Simulation summary

compound  space group  system  theory  remark  theoretical band gap [eV]  measured
ordered Mg0.75Zn0.25Se  Amm2, No. 38  biaxial ε∥ = -2%, (010) plane  DFT-PBEsol  -  2.08  -
ZnMoO4  P2/c  +3% uniaxial strain along [001], other dimensions held  DFT (r2SCAN)  -  2.55  unstrained ZnMoO4 (wolframite, P2/c): band gap 3.22 eV
indium niobate  F-43m, No. 216  -  DFT (r2SCAN)  -  5.01  -
ordered In0.75Al0.25As0.25Sb0.75  R3m, No. 160  -  hybrid DFT (HSE06)  -  0.15  -
ZnIn2SiO6  R3, No. 146  -  hybrid DFT (HSE06)  -  3.65  -
InAl2BAs4  Amm2, No. 38  -  BEEF-vdW  doubtful: the gap is so narrow that the bands may be crossed or inverted  0.06  -
ordered BaCd2PSb0.5As0.5  I4mm, No. 107  keeping the Ba2Ca4P2SbAs lattice  hybrid DFT (HSE06)  -  0.00  -
CaIrRuGe2  I-4m2, No. 119  keeping the CaCoRuGe2 lattice  DFT-PBEsol  -  0.00  -
Zr2PtPdSi2  Pmn2_1, No. 31  -  hybrid DFT (HSE06)  -  0.00  -
ordered HgTe0.75Se0.25  P-43m, No. 215  -  hybrid DFT (HSE06)  -  0.00  -
ordered W0.5Mo0.5Te2  P-6m2, No. 187  -  rev-vdW-DF2  -  0.81  -
Sr2AuBiO6  C2/m  +1.6% biaxial strain in the (010) plane, other dimensions held  DFT-PBEsol  -  1.27  -
InAlPAs  P3m1  -4.5% uniaxial strain along [1-100]  hybrid DFT (HSE06)  -  1.70  -
ordered In0.2Al0.8Sb0.2As0.8  Imm2, No. 44  biaxial ε∥ = +0.5%, (001) plane  DFT (r2SCAN)  -  1.34  -
Zn3SnO  Pm-3m, No. 221  -  mTASK  -  0.00  -
ordered HgS0.25Se0.25Te0.5  R3m, No. 160  keeping the Cd4SSeTe2 lattice  hybrid DFT (HSE06)  -  0.00  -
Nb3Ru2Mo2  R-3m, No. 166  -  hybrid DFT (HSE06)  -  0.00  -
In4SnO8  C2/m  -2.4% uniaxial strain along [001]  DFT (r2SCAN)  -  1.70  -
Zr3Co  Cmcm, No. 63  shear strain of +0.75% between the [010] and [001] directions  DFT-PBEsol  -  0.00  -
KNbO3  Amm2  -  DFT (r2SCAN)  -  2.50  -
CaGe3S4  Pm, No. 6  biaxial ε∥ = -2.4%, (010) plane  DFT (LDA)  doubtful: the cells may differ in a second way, such as a distortion that only some of them made, so their differences needn't come from the stated change  0.50  -
aluminium niobate  P2/c, No. 13  biaxial ε∥ = +1%, (100) plane  r2SCAN+rVV10  -  3.54  -
ordered Pt3Si0.5Ge1.5  C2/m, No. 12  uniaxial strain ∥ [100]: +1.6%, transverse dimensions constant  DFT-PBEsol  -  0.00  -
barium peroxide  Immm, No. 71  -  HISS  -  4.91  -